First-principles data

According to HSE06-D3(BJ) on r2SCAN+rVV10 geometries, one HF molecule on free-standing monolayer h-BN with a ten-atom hole (two fused rings) whose 8 rim atoms each carry one H (the relaxed defect's two sides differ, and one is called the upper, in its physisorption well on the upper side) has a calculated Γ-point energy gap Eg in a supercell with 94 sheet atoms of 5.43 eV.